First-principles data

With DFT-r2SCAN, we obtain for an O atom (bonded to 2 In and 1 Zn; to 3 In and 1 Zn without the defect; 1.61 Å from the defect) at an O vacancy holding two H (charge +2; as one H on metal and a hydroxyl; the missing O was bonded to 2 In, 1 Ga and 1 Zn; nearest metals In at 1.6 Å, Ga at 2.4 Å, In at 2.5 Å, Zn at 2.8 Å and In at 3.7 Å) in amorphous phase of In-Ga-Zn-O with 4:1:1 cation stoichiometry (remark: not checked against measurements; a learned potential made the glass; without the cell's charged background, about 0.2 eV higher per unit of positive charge; with the core hole its sign may differ) an initial-state O 1s binding-energy shift (relative to its element's mean in the defect-free film) of 0.02 eV and an initial-state O 1s binding-energy shift (relative to the same atom without the defect) of -0.33 eV.

Calculations on an O atom (bonded to 3 Ga; to 3 Ga and 1 Zn without the defect; 2.51 Å from the defect) at interstitial H (charge -1; as H on metal; nearest metals Zn at 1.6 Å, Ga at 1.8 Å, Zn at 2.8 Å, Zn at 2.9 Å and Ga at 2.9 Å) in amorphous phase of In-Ga-Zn-O with 1:3:2 cation stoichiometry with DFT-r2SCAN (remark: such values missed their lab check; a learned potential made the glass; usually not the lowest form at this charge) yield a quadrupole coupling C_Q of ¹⁷O of 5.28 MHz and a field-gradient asymmetry η of 0.67.

With r2SCAN + SOC, we obtain for L21 Cu2TiIn (relaxed using the r2SCAN functional) a product ρλ of resistivity and mean free path (constant mean free path) of 12.4 ×10⁻¹⁶ Ω m².

Calculations on a Cl atom (bonded to Ir of the surface; accepting an H bond from O) of reacted SiHCl3 (split into Cl2Si (on Ir and O), H (on O) and Cl (on Ir)) on p(2×2)-O/Ir(111) (0.25 ML, fcc hollow) (adsorbate coverage of 0.98 per nm²) with r2SCAN on r2SCAN+rVV10 geometries (remark: other products may be lower) yield a Bader charge of Cl (ground state) of -0.46 e, a Bader charge of Cl (with the core hole, counting its charge) of 0.03 e and an adsorbate's gain of Bader electrons with the core hole (which overstates the charge transfer) of 0.60.

With HSE06+rVV10 on r2SCAN+rVV10 geometries, we obtain for single hafnium adatom on suspended monolayer HfSe2 (1T polytype) without defects (remark: the same calculation in r2SCAN+rVV10 missed its lab check; may not be converged) a binding energy (at its deepest site, against the free atom, positive if bound) of 4.49 eV and an energy relative to the free atom (at the transition state for passing through) of -2.74 eV.

With transition-state theory on ωB97M-V//PBE0-D3(BJ), we obtain for the gas-phase reaction Pt(MeCp)Me3 + NH3 → Pt(MeCp)Me2(NH2) + CH4 (remark: not checked against measurements; the barrier from the reactants' complex may be much higher) a log10 of the rate per molecule in s⁻¹ under 100 Pa of the co-reactant (200 °C) of -20.8, a log10 of the rate per molecule in s⁻¹ under 100 Pa of the co-reactant (300 °C) of -16.7 and a log10 of the rate per molecule in s⁻¹ under 100 Pa of the co-reactant (400 °C) of -13.9.

With DFT-r2SCAN, we obtain for substitutional Ag on the Ga site in beta-gallia (space group C2/m, monoclinic) (Ga site surrounded by 6 O atoms averaging 2.00 Å away, m_tot(q = -1) = 1 μB, m_tot(q = -2) = 0 μB) (remark: such values missed their lab check) a relaxation energy (charge -1, from the geometry of charge -2) of 1.15 eV, a Huang Rhys factor (charge -1, from the geometry of charge -2) of 41, an effective phonon energy (charge -1, along the -1/-2 configuration coordinate) of 23 meV, a relaxation energy (charge -2, from the geometry of charge -1) of 1.09 eV, a Huang Rhys factor (charge -2, from the geometry of charge -1) of 41 and an effective phonon energy (charge -2, along the -1/-2 configuration coordinate) of 21 meV.

With B2GP-PLYP-D3(BJ)//ωB97X-D3(BJ), we obtain for the gas-phase dissociative ionization e⁻ + Sn(OtBu)3 → Sn(OtBu)2⁺ + OtBu + 2 e⁻ (remark: not checked against measurements) a thermochemical threshold energy at 0 K of 9.98 eV.